First-principles data

baddeleyite (O₂Zr), La replacing Zr, charge +1, spin 1, about C1 symmetry, nucleus: La with 7 O at 2.32 to 2.42 Å, part of the defect, 2.35 Å from the atom with the most spin; r2SCAN on HSE06 geometries (remark: a lower, rearranged state exists; the isotropic part lacks core polarization); isotropic ¹³⁹La hyperfine coupling a: 101 MHz; axial ¹³⁹La hyperfine coupling b (A∥ = a + 2b): -17.9 MHz
HfO₂, polar orthorhombic phase (Pca21), biaxial strain +3% in the (111) film plane, domain-wall-free switching along the path that swaps polar and spacer layers; DFT (LDA) (remark: not checked against measurements); switching barrier: 81.5 meV per formula unit; spontaneous polarization (half the charge switched along c): 48.5 μC/cm²
a shorted capacitor of wurtzite AlN (0001) between B-ended ZrB2(0001) electrodes, 8 cation planes thick, AlB2-type ZrB2 strained to fit the film, abrupt single-domain model; self-consistent HSE06 on r2SCAN+rVV10 geometries (remark: not checked against measurements; a hybrid is unreliable in the metal); out-of-plane electric field in the film (negative if it opposes the polarization): 7.7 MV/cm
Al₃Sc (Pm3̄m), Ga replacing Sc at the coherent twin interface with (111) twin plane, mirror twin; RPBE on rescaled r2SCAN geometries (VASP) (remark: not checked against measurements); segregation energy (on the site nearest the fault plane, negative if bound): -0.092 eV; segregation energy (on the lowest site near the fault, negative if bound): -0.159 eV